We ran r2SCAN on the Ta-terminated rock-salt TaN(111) / C54 TiSi2(001) junction (listed from the bottom up, matched at 7:3 surface cells, strained by up to 0.3%, each crystal's close-packed rows turned from the last one's by 18°, with a the shortest axis and c the longest) (remark: an idealized interface) and found that its net Bader charge on the lower TaN per unit interface area is 2.3 e/nm² and its net charge per unit area of the upper TiSi2 from Bader analysis is -2.3 e/nm².